Calculations on hydroxylated m-HfO2(-111) (2.3 nm⁻² terminal OH, 2.3 nm⁻² bridging OH) with 1.5 nm⁻² adsorbed HF (surface unit cell of 1.31 nm²) with RPBE//r2SCAN+rVV10 yield a shift of the vacuum level from the unmodified surface, relative to the potential deep in the slab of -0.27 eV.

Calculations on mixed H/F-terminated Si(111), made from the one-H-per-top-Si-atom surface by replacing 7.8 H per nm² with F (surface unit cell of 1.15 nm²) with HSE06//r2SCAN+rVV10 (remark: r2SCAN+rVV10 missed its lab check on level shifts) yield a shift of the vacuum level from the unmodified surface, relative to the potential deep in the slab of 2.04 eV.